Calculated properties

monoclinic NiCs4O4 (space group C2/m, monoclinic)
functional: GGA-PBEsol
heat of formation: -1.11 eV atom⁻¹

MgZn4S3Te2 (space group Cm), neutral Cu interstitial, 30-atom cell
functional: GGA-PBEsol
remark: doubtful: the moment doesn't fit the electron count, so bands are partly filled on this k-mesh
computed electronic gap between occupied and empty levels: 0.000 eV

monoclinic Ag3Au2Pd2 (space group C2/m, monoclinic)
functional: PET-OMAD-S (machine-learned potential)
compression modulus: 148 GPa

rhombohedral ordered Cd0.375Zn0.625Se0.5Te0.5 (space group R3m, rhombohedral)
functional: r2SCAN meta-GGA
heat of formation: -0.63 eV atom⁻¹

rhombohedral ordered Ga0.25Al0.75P0.25Sb0.75 (space group R3m, rhombohedral), (11-20)-oriented surface, 8.5 Å thick film
functional: HSE06 hybrid DFT
computed minimum direct band gap: 1.808 eV

triclinic ordered Na2CaGeI0.5Cl5.5 (space group P1, triclinic), two widely spaced dopants
functional: CHGNet 0.3.0 (machine-learned potential)
energy of the pair relative to the two isolated defects: 0.088 eV

tetragonal TaHf4Sb4 (space group I4/m, tetragonal)
functional: GGA-PBEsol
heat of formation: -0.44 eV atom⁻¹

tetragonal Al4NiSc2Ge2 (space group I4/mmm, tetragonal)
functional: GGA-PBEsol
min. optical phonon freq. at Γ (imag. as negative): 86.70 cm^-1

cubic potassium hexachloromanganate(IV) (space group Fm-3m, cubic), Se incorporated on the Cl sublattice, 1 out of 24
functional: r2SCAN meta-GGA
a-axis lattice constant: 9.693 Å
d_avg (doped site to nearest atom): 2.404 Å
atomic volume change ΔΩ/Ω_0: 0.582 %

tetragonal ordered Hf0.5Ti0.5TaGe (space group I4mm, tetragonal), (100)-oriented surface, 5.7 Å thick film
functional: GGA-PBEsol
work function: 4.14 eV

tetragonal AlZn4Sc5 (space group P4/mmm, tetragonal), (101)-oriented surface, 9.7 Å thick film
functional: r2SCAN meta-GGA
mean distance to the closest neighbouring atom: 2.832 Å
slab thickness between the outermost nuclei: 9.112 Å
shortest interatomic distance d_min: 2.767 Å

monoclinic Nb2PdS6 (space group C2/m, monoclinic)
functional: optB88-vdW
computed energy gap: 0.00 eV

monoclinic InIrO4 (space group P2/c, monoclinic)
functional: vdW-DF2
mean density of states in a window of roughly ±0.4 eV centred on E_F: 0.725 states/eV per atom

tetragonal Zn5Ag4 (space group I4/mmm, tetragonal)
functional: AM05
mean density of states in a window of roughly ±0.4 eV centred on E_F: 0.235 states/eV per atom

cubic RhLiTlKF6 (space group F-43m, cubic)
functional: vdW-DF-C09
Θ_D (elastic): 302.0 K

tetragonal Cs2TeCl4Br2 (space group I4/mmm, tetragonal), (100)-oriented surface, 3.8 Å thick film
functional: r2SCAN meta-GGA
ionization potential (IP): 6.50 eV

columbite titanium(IV) oxide, P incorporated on the Ti sublattice, 1 out of 16
functional: r²SCAN+D3(BJ)-ATM
ΔE_sub: 5.39 eV

Pd2Cu2Sn (space group C2/m), Pt substituting for Pd, 1 in 12
functional: r²SCAN-L
mean density of states in a window of roughly ±0.4 eV centred on E_F: 0.371 states/eV per atom

tetragonal PtRh2 (space group I4/mmm, tetragonal), (100)-oriented surface, 9.5 Å thick film
functional: HSE12
remark: doubtful: it includes the strain energy of another functional's geometry
surface energy γ: 2.45 J/m2

trigonal niobium digermanide (space group P3_212, trigonal), Mn incorporated on the Ge sublattice, 1 out of 18
functional: GGA-PBEsol
mean density of states in a window of roughly ±0.4 eV centred on E_F: 0.383 states/eV per atom
spin polarization near the Fermi level: -0.90 %
total spin moment m_s of the cell: 3.567 μB
maximum atom-resolved spin moment: 3.248 μB

monoclinic CuNi (space group C2/m, monoclinic), (001)-oriented surface, 3.8 Å thick film
functional: DFT-LDA
computed energy gap: 0.00 eV

monoclinic ordered ZnP0.5Sb0.25As1.25 (space group Cm, monoclinic)
functional: GGA-PBEsol
heat of formation: -0.01 eV atom⁻¹

α-titanium, substitutional Cu, 1 out of 36
functional: r2SCAN meta-GGA
a-axis lattice constant: 2.924 Å
cell length c: 4.624 Å
mean distance between the dopant and its 12 nearest neighbours: 2.857 Å
atomic volume change ΔΩ/Ω_0: -1.089 %

rhombohedral RhCoF6 (space group R-3, rhombohedral), (11-20)-oriented surface, 12.4 Å thick film
functional: HSE06 hybrid DFT
total magnetic moment per atom: 0.50 μB/atom